First-principles data

At the MN12-SX level, WSeTe (No. 59) shows a calculated widest DOS gap near the Fermi level E_F of 1.293 eV and a calculated energy gap between occupied and unoccupied states of 1.293 eV.
According to DFT (PBEsol), Bi₂MgSr (No. 139) has an atomic volume of 30.8 Å³ per atom.
According to hybrid DFT (HSE06), a neutral S interstitial in CaGaAlS4 (Cmcm) (56-atom cell) has a calculated widest DOS gap near the Fermi level E_F of 2.881 eV and a calculated energy gap between occupied and unoccupied states of 2.881 eV.
At the DFT (PBEsol) level, CaLaSe2 (P4/mmm) shows an electronic DOS in a window of about ±0.4 eV centered on the Fermi energy of 0.357 states/eV per atom.
According to hybrid DFT (HSE06), a (100) slab of InScYN₃ (No. 129) (6.6 Å thick layer) has an electron affinity of 2.71 eV.
At the PBEsol+D3(BJ) level, the point defect V_S× (next to 1 As and 2 In) in a sheet of InAsS₃ (20-atom host supercell) (remark: doubtful) shows an electron affinity of 4.64 eV.
According to DFT (PBEsol), NiPt₄Fe₅ (No. 47) has an atomic volume of 12.9 Å³ per atom.
At the HISS+SOC level, a (010) slab of GaPtSc (No. 62) (4.3 Å thick layer) shows an electronic DOS in a window of about ±0.2 eV centered on the Fermi energy of 0.520 states/eV per atom.
At the PBEsol+DMFT level, WIr2Co (Amm2) shows a maximum long-time d-shell magnetic moment in the paramagnetic phase of 0.314 μ_B and a largest instantaneous d-electron local moment of 1.491 μ_B.
At the optB88-vdW level, Pd₆Sc₃InLuY (No. 44) (remark: doubtful: it includes the strain energy of another functional's geometry) shows a mixing energy relative to YLu₂Sc₃Pd₆ and YIn₂Sc₃Pd₆ in the Immm structure of 5.153 meV per atom.
At the DFT (PBEsol) level, the (001) surface of Sr3Au2Ga4 (C2/m) (16.9 Å film) shows a vacuum work function of 2.56 eV.
According to DFT (r2SCAN), the point defect Hᵢ× in AlPt₂ScCa (No. 119) (25-atom host supercell) has a largest displacement magnitude among host-lattice atoms of 0.074 Å.
At the N12 level, a (001) slab of Ca₂AsH (No. 129) (8.1 Å thick layer) shows a surface energy γ of 0.52 J m⁻².
At the DFT (PBEsol) level, B2 AlGd shows an electronic DOS in a window of about ±0.2 eV centered on the Fermi energy of 0.456 states/eV per atom, an average v_F of 4.170 10⁵ m/s, a near-E_F spin polarization of -25.56 % and a highest spin magnetic moment among all atomic sites of 6.811 μ_B.
At the DFT (r2SCAN) level, a neutral Ni vacancy in YbNi4Au (F-43m) (24-atom cell) (remark: 4f moments left out) shows an electronic DOS in a window of about ±0.4 eV centered on the Fermi energy of 1.056 states/eV per atom, a near-E_F spin polarization of -57.32 % and a highest spin magnetic moment among all atomic sites of 0.590 μ_B.
According to OFR2, Pd₁₄MnMg (No. 123) has an electronic DOS in a window of about ±0.4 eV centered on the Fermi energy of 1.228 states/eV per atom, a near-E_F spin polarization of -0.06 % and a highest spin magnetic moment among all atomic sites of 4.023 μ_B.